Computed values

## rhombohedral Ni$_3$PtBa$_2$ [R-3m]
DFT-r2SCAN results
volume per atom: 19 Å³/atom

## hexagonal Ag$_3$Cd [P6$_3$/mmc]
CHGNet 0.3.0 (machine-learned potential) results
volume per atom: 19 Å³/atom